Computed values

formula & system & functional & remark & EA [eV] \\
\hline
Al1 Ge2 S5 Sb1 & free-standing 2D crystal, under an in-plane biaxial strain of -1.6% & HSE06 hybrid DFT & doubtful & 4.08 \\
gallium(II) sulfide (GaS) & free-standing 2D crystal, in-plane uniaxial ε = -0.5%, ⊥ shortest lattice translation & RPBE & - & 3.64 \\
Hf1 Pt1 S2 Te2 & free-standing 2D crystal & RPBE & doubtful & 4.43 \\
tungsten ditelluride (WTe2) & free-standing 2D crystal & PBE0@PBE & - & 2.89 \\
SnTe & sheet & revPBE & - & 3.29 \\
GeSe & sheet & DFT-LDA & - & 3.57 \\
Hf4 Se10 Ti1 & free-standing 2D crystal, under an in-plane biaxial strain of -1% & r2SCAN meta-GGA & - & 5.32 \\
Pt1 Sn1 Te4 & free-standing 2D crystal & RPBE & - & 4.70 \\
Ag1 Bi1 Cl4 & free-standing 2D crystal & HSE06@PBE & - & 4.23 \\
Mo1 S8 W3 & free-standing 2D crystal & GGA-PBEsol & - & 3.96 \\
Mo1 S1 Te1 & free-standing 2D crystal, uniaxial Δa/a_0 = -2%, with a the shortest lattice vector & GGA-PBEsol & doubtful & 4.79 \\
hafnium disulfide (HfS2) & free-standing 2D crystal & LAK & - & 4.91 \\
In1 Sb1 Se2 Te1 & free-standing 2D crystal & r²SCAN+rVV10 & doubtful & 5.04 \\
SbVC2 & sheet, +2.4% biaxial strain in its plane & HSE06 hybrid DFT & doubtful & 5.28 \\
I2 Nb1 Se1 & free-standing 2D crystal & HSE06 hybrid DFT & - & 4.45 \\
InTe & sheet & GGA-PBEsol & - & 3.76 \\
Nb1 Re1 S4 & free-standing 2D crystal & GGA-PBEsol & - & 4.55 \\
Se1 Te1 W1 & free-standing 2D crystal, under an in-plane biaxial strain of -2.4% & GGA-PBE & - & 3.37 \\
Mo2SSe3 & sheet & GGA-PBE & doubtful & 4.12 \\
tin(II) iodide (SnI2) & free-standing 2D crystal, in the unit cell of GeI2 & MS2 & - & 3.07 \\
As1 Hg3 I1 Se4 & free-standing 2D crystal & RPBE & doubtful & 3.68 \\
Mo1 S4 W1 & free-standing 2D crystal, in the unit cell of WMoSe4 & GGA-PBEsol & - & 4.66 \\
ZrSe2 & sheet & GGA-PBEsol & - & 5.21 \\
S2 Se2 Sn1 Zr1 & free-standing 2D crystal, uniaxial Δa/a_0 = +2%, with a the shortest lattice vector & LAK & doubtful & 6.16 \\